Computed values

* Au₃Te₆Br₂Cl (P1): revPBE0+SOC (remark: doubtful: it includes the strain energy of another functional's geometry) energy of mixing from AuTe2Cl and AuTe2Br in the Cm structure 0.791 meV/atom
* intermetallic Pt₂Sn₃ (P6₃/mmc): LDA density of states within about 0.4 eV of the Fermi level 0.340 states/eV per atom
* intermetallic CrRu₅Al₄ (110) surface (P4/mmm), 4.2 Å thick: r2SCAN (remark: doubtful) density of states within about 0.2 eV of the Fermi level 0.809 states/eV per atom, spin polarisation near the Fermi level -2.87 %, largest spin moment on one atom 2.780 μB
* AgSbS₂ (silver antimony disulfide) (Pnma), point defect Pb_Sb, 1 in every 8 substituted: mBEEF (remark: doubtful: it includes the strain energy of another functional's geometry) substitution energy 0.10 eV
* HfSn₄S₉Se, 2D sheet: MVS electron affinity 5.46 eV
* scandium zirconium nitride (ScZrN₂) (R3̄m), (112̄0) facet, 9.6 Å thick: PBEsol calculated band gap 0.00 eV
* Hf₄ZnN₂S (P6̄m2), point defect C_N, 1 in every 8 substituted: PBEsol density of states within about 0.4 eV of the Fermi level 0.297 states/eV per atom
* manganese silicide (Mn₅Si₃) (P6₃/mcm), point defect Sn_Si, 1 in every 12 substituted: MACE-MPA-0 (machine-learned potential) substitution energy 2.49 eV
* calcium manganese gallium germanide (Ca₃MnGa₃Ge₂) (P6̄2m), (101̄0) facet, 18.1 Å thick: HSE06 work function 2.93 eV
* Al₆AsSb₅ (100) surface (C2), 19.3 Å thick: mBEEF calculated smallest direct gap 1.069 eV
* Ta3Ru4Al (P4/mmm), (110) surface, 6.5 Å film: r2SCAN density of states within about 0.2 eV of the Fermi level 0.680 states/eV per atom
* barium molybdenum oxide (Ba₂MoO₄) (I4/mmm), point defect Va_O⁰ (next to 2 Mo), 35-atom supercell: vdW-DF2 density of states within about 0.4 eV of the Fermi level 0.497 states/eV per atom
* intermetallic NbFe₃ (Pm3̄m): r2SCAN magnetic moment 1.21 μB/atom
* SrRh2As2 (I4/mmm), (101) surface, 19.1 Å film: HISS (remark: doubtful: it includes the strain energy of another functional's geometry) surface energy 0.77 J/m2
* strontium aluminum gallium sulfide (SrAlGaS₄) (I222): PET-OMat-S (machine-learned potential) formation energy -1.30 eV/atom
* Cs₂SiH₆ (Fm3̄m), point defect Hᵢ⁰, 36-atom simulation cell, with respect to the elemental phases: r2SCAN formation energy 1.23 eV